crystal	system	functional	remark	relative electronic energy of the quartet state (doublet = 0) [eV]
gaseous WO2⁻	doublet, anion of: tungsten dioxide	r2SCAN-D4//ωB97X-D3(BJ)	-	0.18
gaseous IrF(CO)⁺	doublet, cation of: carbonylfluoroiridium	r2SCAN-D4//ωB97X-D3(BJ)	-	0.31
gaseous PdF4⁺	doublet, in loosely held pieces, cation of: palladium tetrafluoride	ωB97M-V//ωB97X-D3(BJ)	a ground state's spin is unsure	0.26
gaseous ZrCl2⁻	doublet, anion of: zirconium dichloride	B2GP-PLYP-D3(BJ)//ωB97X-D3(BJ)	-	0.33
gaseous Mo(cod)⁻	doublet, anion of: (1,5-cyclooctadiene)molybdenum	PBE0-D3(BJ)//ωB97X-D3(BJ)	a ground state's spin is unsure	-0.04
gaseous MoOClI⁻	doublet, anion of: chloroiodooxomolybdenum	r2SCAN-D4//ωB97X-D3(BJ)	-	0.06
gaseous Ru(OMe)3	name: trimethoxoruthenium	PBE0-D3(BJ)//ωB97X-D3(BJ)	-	0.44
gaseous RhMeCl2⁺	doublet, cation of: dichloro(methyl)rhodium	B2GP-PLYP-D3(BJ)//ωB97X-D3(BJ)	a ground state's spin is unsure	0.08